Crystal	Symmetry	Case	Theory	Remark	Result
reaction W((CH3)3CN)2(N(CH3)2)2(g) + 2 SiHCl3(g) + 3 H2(g) → WSi2(s) + 2 CH3C(CH2)CH3(g) + 2 CH3NCH2(g) + 6 HCl(g) + 2 NH3(g)	-	-	ωB97M(2) with measured sublimation enthalpies and rev-vdW-DF2's formation energy of the solid	the same calculation in ωB97M-V missed its lab check	enthalpy of reaction at 298 K 6.22 eV
elementary step *BCl → *B + *Cl on Mo(111)	-	-	harmonic transition-state theory on r2SCAN+rVV10//rev-vdW-DF2	the same calculation in rev-vdW-DF2 missed its lab check on barriers; the saddle has no imaginary mode on a rigid slab; the saddle is mainly another motion than the bond's breaking	log10 of the forward rate coefficient in s⁻¹ at 200 °C 12.6; log10 of the forward rate coefficient in s⁻¹ at 300 °C 12.6; log10 of the forward rate coefficient in s⁻¹ at 400 °C 12.6; common logarithm of the rate constant of the back reaction in s⁻¹ per site, at 300 °C and unit coverages 3.5
clean C54-TiSi2(001) surface	-	reaction Mo(MeCp)(CO)2(NO) → O* + C8H7MoNO2* (Mo(MeCp)(CO)2(NO) = dicarbonyl(methylcyclopentadienyl)(nitrosyl)molybdenum), 1.57 nm² periodic slab model	RPBE//r2SCAN+rVV10	r2SCAN+rVV10 missed its lab check on barriers; other bonds change too; the adsorbed molecule has a nearly broken bond; the slab has a lower form	barrier height measured from the adsorbed state 0.16 eV
SiO2 (amorphous, Si-CH3 coverage 4.1 nm⁻²)	-	surface Si atom (bonded to 4 O; 2.2 Å below the adsorbate-free surface's top heavy atom) beside reacted acetylacetone (enol) (turned into C6H11O2 (with CH3 from the slab, on Si)), coverage 0.69 × 10¹⁴ cm⁻²	r2SCAN ΔSCF on r2SCAN+rVV10 geometries	its lab check passed, but had no case like this; one small patch, and a learned potential made the glass; other products may be lower	Si 2p3/2 binding energy (referenced to the vacuum level of the adsorbate-free surface, calibrated to one measured line) 107.93 eV; silicon 2p3/2 core-electron binding energy shift (ΔCEBE) from the same level in the substrate -0.16 eV; initial-state part of BE(Si 2p3/2) − BE(substrate Si 2p3/2) -0.25 eV; final-state (screening) contribution to the Si 2p3/2 binding energy shift from the substrate line 0.09 eV
gas-phase dissociative electron attachment e⁻ + SiH2Me → SiHMe + H⁻	-	-	PBE0-D3(BJ)//ωB97X-D3(BJ)	not checked against measurements	thermodynamic threshold energy at 0 K 2.38 eV
aqueous cleavage of the As-O bond of As(OH)2-OAs(OH)2 (a cluster model of the native oxide of a III-V compound of As) by F⁻	-	associative attack at 1 molar etchant, with 3 more water molecules included explicitly	PBE0-D3(BJ)/SMD//B3LYP-D4	this method missed its lab check; the change with temperature is unreliable	log10(k_Eyring/s⁻¹) per bond at 80 °C with 1 mol/L etchant 2.1
clean (110) surface of tungsten	-	tetrakis(ethylmethylamido)hafnium adsorbed on a full inhibitor layer of trimethoxy(propyl)silane (bound by Si(nPr)(OMe)3 → SiC5H13O2* + CH2O* + ½ H2; 2.0 per nm²), less one molecule per cell,, in-plane cell area 1.48 nm², pressure of the gas 10 Pa	transition-state theory on r2SCAN+rVV10	not checked against measurements; the reference layer relaxed to a lower form; with estimated vibrations	common logarithm of the fraction of sites occupied by the intact molecule at equilibrium at 250 °C, disregarding reactions -4.3
Si dangling bond with mixed back-bonding (two C, one N) near nitrided-SiO2-covered 4H-SiC(11-20)	-	0.6 Å into the 4H-SiC from interface 2, total charge -1, reaction: Si-H + H in a bond of the channel → bare Si + H2	HSE06 + transition-state theory with a kT/h prefactor	one path at one site in one model; the bonds that change differ from those named; this method missed its lab check	log10 of the ZPE-corrected forward rate constant in s⁻¹ at 125 °C -6.0; log10 of the ZPE-corrected forward rate constant in s⁻¹ at 400 °C 2.0; log10 of the reverse-reaction rate per second with zero-point vibrational energy correction, 125 °C 6.6; log10 of the reverse-reaction rate per second with zero-point vibrational energy correction, 400 °C 9.4
an O vacancy holding one H in amorphous Ga-Zn oxide (Ga:Zn = 1:1)	-	charge -1, with H bonded to Ga at 1.59 Å, Ga at 2.14 Å, and 2.64 Å from the nearest O	r²SCAN	a learned potential made the glass; this method's wavenumbers just missed their lab check	highest harmonic vibrational frequency of H 1798 cm^-1; H Bader charge -0.45 e
NiAs2	Pbca	r2SCAN structure, axes a < b < c	r2SCAN + Boltzmann transport with a constant mean free path	not checked against measurements	transverse orbital magnetoresistance ratio averaged over three axes for field times mean free path of 100 T nm 3.6 %; transverse orbital magnetoresistance ratio averaged over three axes for field times mean free path of 1000 T nm 110 %; longitudinal orbital MR (three-axis average, field × mean free path = 100 T nm) 1.1 %; longitudinal orbital MR (three-axis average, field × mean free path = 1000 T nm) 14 %
wurtzite AlN with Mg on 4.17% of the cation sites and Ti on 4.17% of the cation sites	-	stress-free, one quasi-random Al44Mg2Ti2N48 cell, lowest unconstrained path found for polarization reversal in 48 formula units	LDA	not checked against measurements	ferroelectric switching barrier 89.2 meV per formula unit
H_i near the a-Al2O3/a-InGa3Zn2O8 interface	-	amorphous InGa3Zn2O8 layer, 6.4 Å away from interface 1, bonded to 1 oxygen when the charge is +1 and to 2 zinc when it is -1	TASK	one site in one model; shallow levels aren't counted	equilibrium trap charge state with EF at Ev of a-InGa3Zn2O8 1 e; stable charge state at the CBM of amorphous InGa3Zn2O8 -1 e
TiN	Fm-3m	free-standing 0.59 nm diameter [100] nanowire, 12 atoms per repeat, as Ti6N6, 300 K, current along the wire	PBEsol on rescaled r2SCAN geometries	not checked against measurements	Sharvin conductance 4.98 G₀; ballistic Landauer conductance per cross-sectional area G/A 1.46 ×10¹⁵ S/m²; ratio of ballistic conductance per cross-sectional area to that of the bulk 1.28; (σ/τ)/(σ/τ)_bulk at equal constant τ 0.990
otherwise H-covered Si(110)	-	band of the Si-H stretch of SiH bonded to two Cl and Ge (one mode per cell) at the reacting site after the step SiH2Cl2(g) → SiHCl2* + H* (at two bonded surface atoms (bare Ge and bare Ge)), 1.3 nm² cell	GGA-PBEsol	not checked against measurements; the product may have lower forms	IIR per cell (E ⊥ surface) 0.2 km/mol
disordered RuO2 on Ru(0001) with an OH density of 3.8 nm⁻² (ruthenium native-oxide model)	-	reaction SiMe3(NMe2) → C5H14NSi* + H* (by C-H scission; SiMe3(NMe2) = (dimethylamino)trimethylsilane), in-plane cell area 1.57 nm², pressure of the gas 10 Pa	transition-state theory on optB88-vdW//r2SCAN+rVV10	r2SCAN+rVV10 missed its lab check on sticking probabilities; includes a change of the surface's moments; includes a rearrangement of the surface; its electronic state is in doubt; one patch of a glass that a learned potential made; with estimated vibrations	log10(k/s⁻¹) from the adsorbed state at 250 °C 3.6
a-GaZnO (Ga:Zn = 1:2)	-	Ga atom (neighbours O at 1.85, 1.86 and 1.93 Å; H at 1.54 Å; nearest metal Zn at 3.15 Å; 1.54 Å from the defect) at an O vacancy holding one H (charge +1; as H on metal; the missing O was bonded to 2 Ga and 2 Zn; nearest metals Ga at 1.7 Å, Zn at 2.5 Å, Zn at 2.7 Å, Zn at 3.4 Å and Ga at 3.6 Å)	r²SCAN	not checked against measurements; a learned potential made the glass; includes a lasting rearrangement of the glass; without the cell's charged background, about 0.2 eV higher per unit of positive charge; with the core hole its sign may differ	Ga 1s BE shift (initial state only) vs. mean Ga BE of the defect-free film 0.21 eV; initial-state ΔBE(Ga 1s) vs. the same atom without the defect -0.37 eV